DFT results

- O₃Rb₂Sn₂ (P4₂/nnm, No. 134), (001) slab: r2SCAN surface energy 0.50 J/m2
- NNbO₃Si (Ima2, No. 46), (100) slab: r2SCAN surface energy 0.96 J/m2
- P₂Ru₃SiTi₃ (P-62m, No. 189), (10-11) slab: r²SCAN+rVV10 surface energy 2.62 J/m2
- defect chalcopyrite mercury gallium sulfide, (102) slab: r²SCAN+rVV10 surface energy 0.66 J/m2
- NbO₆PbTlZr (R3m, No. 160), (11-20) slab: r2SCAN surface energy 0.83 J/m2
- ZrNbN2 (P63/mmc), (20-21) surface: r2SCAN surface energy 1.89 J/m2
- ZnInGaGeAs4 (I-4), (102) surface: r2SCAN (remark: may be polar) surface energy 0.77 J/m2
- Zn4Zr3TiN8 (P3m1), (01-11) surface: PBEsol surface energy 1.36 J/m2
- wurtsalt N₂ZnZr, (10-11) slab: r2SCAN (remark: may be polar) surface energy 1.62 J/m2
- As₂TiW (P-6m2, No. 187), (21-30) slab: PBEsol surface energy 2.07 J/m2
- LiPtS₃Sb (P2₁2₁2₁, No. 19), (010) slab: r²SCAN+rVV10 surface energy 0.42 J/m2
- Ba₂CdNbO₆ (Fm-3m, No. 225), (210) slab: r2SCAN surface energy 0.87 J/m2
- BaSSn (P4/nmm, No. 129), (112) slab: r²SCAN+rVV10 surface energy 0.07 J/m2
- C₁₂GeSi₁₁ (Pm, No. 6), (310) slab: r2SCAN surface energy 2.55 J/m2
- CsGa₅Sb₆ (P4₂/nnm, No. 134), (001) slab: r²SCAN+rVV10 surface energy 0.24 J/m2
- P₄PdPt (P2₁/c, No. 14), (100) slab: r2SCAN surface energy 1.38 J/m2